Q: What does GFN1-xTB (tight binding) give for zincblende BeTe (uniaxial [001] strain of +1.5%, laterally clamped)?
A: The strain energy is 2.135 meV per atom and the axial stress under uniaxial loading (tensile positive) is 2.104 GPa.

Task: estimate the PBEsol+U result for ZnCN₂ in R-3m (-2.4% (11-20) biaxial strain).
Answer: strain energy 12.52 meV per atom and mean in-plane normal stress in the tension-positive convention -8.009 GPa

Task: estimate the r2SCAN+D3(BJ) result for Mg2Zn3SSe4 in R3m (-1.6% biaxial strain in the (10-10) plane).
Answer: strain energy 3.921 meV per atom and mean in-plane normal stress in the tension-positive convention -1.719 GPa

Q: What does mBEEF give for RbNa2H3 in Immm (-0.75% uniaxial strain along [001])?
A: The strain energy is 0.015 meV per atom and the axial stress under uniaxial loading (tensile positive) is -0.249 GPa.

Q: What does GFN1-xTB (tight binding) give for Ga₄InP₃As₂ in R3m (under uniaxial strain of +0.5% in the [11-20] direction)?
A: The strain energy is 0.159 meV per atom and the axial stress under uniaxial loading (tensile positive) is 0.435 GPa.

Q: What does PET-OMAD-S (machine-learned potential) give for HgBe₃Te₄ in P-43m (+3% (110) biaxial strain, out-of-plane dimension fixed)?
A: The strain energy is 16.85 meV per atom and the mean in-plane normal stress in the tension-positive convention is 3.402 GPa.

Q: What does LDA give for Ag3SO4F in P-43m (-1% uniaxial strain along [110])?
A: The strain energy is 0.063 meV per atom and the axial stress under uniaxial loading (tensile positive) is -0.134 GPa.

Task: estimate the PBEsol result for K2BeGeTe4 in I-4 (+3% biaxial strain in the (001) plane, other dimensions held).
Answer: strain energy 11.25 meV per atom and mean in-plane normal stress in the tension-positive convention 1.686 GPa

Q: What does r2SCAN+D3(BJ) give for As₄Se₃Te₃ in Cm (-1% (100) biaxial strain)?
A: The strain energy is 1.677 meV per atom and the mean in-plane normal stress in the tension-positive convention is -1.075 GPa.

Task: estimate the HSE06 result for CdSe in Fm-3m (-1% (001) biaxial strain).
Answer: strain energy 1.924 meV per atom and mean in-plane normal stress in the tension-positive convention -1.377 GPa

Task: estimate the r2SCAN result for RbNaTeCl6 in P312 (-3.6% uniaxial strain along [1-100]).
Answer: strain energy 1.264 meV per atom and axial stress under uniaxial loading (tensile positive) -0.334 GPa

Task: estimate the r2SCAN result for α-AgGaO2 in R-3m (+2.25% shear strain between [1-100] and [11-20]).
Answer: strain energy 1.618 meV per atom and τ_shear 1.891 GPa